First-principles data

Formula; Symmetry; Case; Theory; Remark; Result
Cs2SeI4; I4/mmm; -; DFT-r2SCAN; -; "lowest ω_opt(Γ) (< 0 if imaginary) 15.41 cm^-1; average high-frequency dielectric constant 3.571; long-wavelength refractive index n∞ averaged over polarisation directions 1.890"
Co4NiPd3Si4; I-42m; with the lattice vectors of Pt4NiPd3Si4; DFT-PBEsol; without LO-TO splitting; highest Γ-point phonon frequency 377 cm^-1